Computed values

Calculations on the neutral titanium self-interstitial in BaTiO3 in No. 35 (+2.4% biaxial (110) strain, 30-atom supercell, elemental reference states) with r²SCAN (remark: doubtful: it includes the strain energy of another functional's geometry) yield a formation energy of 3.1 eV.
Calculations on the (1 0 1) facet of NaGaSe2 in No. 140 (slab thickness = 7.4 Å) with PBE+D3(BJ) yield an ionization energy of 5.4 eV.
With HSEsol, we obtain for P substituting for As (site 5 of 6) in In5AlAs6 in Cm (1 in 18) a calculated widest gap near the Fermi level of 0.631 eV and a calculated gap between filled and empty levels of 0.631 eV.
With LDA, we obtain for the (1 0 1) facet of LaMn2Si2 in No. 139 (slab thickness = 11.1 Å) a density of states within about 0.2 eV of the Fermi level of 0.789 states/eV per atom, a spin polarisation near the Fermi level of -14.28 % and a largest spin moment on one atom of 3.096 μB.